{"compound": "Be2Bi4GeSi", "space_group": "I-4, No. 82", "method": "PBEsol", "volume [A^3/atom]": 27.2}
{"compound": "Cu2GeSTe3Zn", "space_group": "Cm, No. 8", "system": "+2.4% biaxial strain in the (001) plane, other dimensions held", "method": "MACE-MPA-0 (machine-learned potential)", "E(ε) − E(0) [meV/atom]": 9.067, "mean in-plane stress σ_∥ (positive = tensile) [GPa]": 2.215}
{"compound": "CoFeGa2Ir2Zr2", "space_group": "P-4m2, No. 115", "method": "MACE-MPA-0 (machine-learned potential)", "volume [A^3/atom]": 15.2}
{"compound": "S", "space_group": "P21/c, No. 14", "method": "GW (G0W0@r²SCAN)", "calculated bandgap energy [eV]": 4.06, "experiment": "S (Fddd): band gap 2.5 eV"}
{"compound": "Cl6GaTi", "space_group": "R-3, No. 148", "method": "PBEsol", "compression modulus [GPa]": 30}
{"compound": "La2YNi9", "space_group": "R-3m", "system": "+2.25% shear strain between [0001] and [1-100]", "method": "PET-OMat-S (machine-learned potential)", "E(ε) − E(0) [meV/atom]": 1.039, "shear stress σ_s [GPa]": 0.993}
{"compound": "BNH5I", "space_group": "Cmc21", "method": "HLE17", "calculated E_g (direct) [eV]": 5.545}
{"compound": "BiLiO6Sc2", "space_group": "R3, No. 146", "method": "HSE06", "volume [A^3/atom]": 11.9}